Simulation summary

When Zn2/Ru(0001) (most stable structure located, not reacted with the substrate) is calculated with PBEsol (remark: the same calculation in r2SCAN+rVV10 missed its lab check), the energy per atom to break the cluster up completely into isolated adatoms on the surface is 0.01 eV, the binding energy of one atom to the rest of the adsorbed cluster, relative to an isolated adatom (positive if bound) is 0.01 eV, the formation energy per atom with respect to bulk metal is -0.40 eV and the cluster binding energy per atom with respect to atoms in vacuum (> 0 if bound) is 1.98 eV.